Simulation summary

LAK on r2SCAN geometries predicts that an In atom (neighbours O at 2.05, 2.09, 2.13, 2.13 and 2.22 Å; nearest metal Zn at 2.95 Å; 2.86 Å from the defect) at interstitial H (charge 0; as H on metal; nearest metals Zn at 1.7 Å, In at 1.9 Å, Ga at 2.8 Å, Zn at 2.8 Å and In at 2.9 Å) in amorphous InGaZnO₄ (remark: a learned potential made the glass; the structure isn't a minimum in HSE06; the isotropic part lacks core polarization; this form is never the stable one in HSE06) has a Fermi contact term for ¹¹⁵In of -33.5 MHz, a principal value of A(¹¹⁵In) with the smallest magnitude of -33.1 MHz, an intermediate-magnitude principal value of the ¹¹⁵In hyperfine tensor of -33.5 MHz and a largest-magnitude principal value of the ¹¹⁵In hyperfine tensor of -34.0 MHz.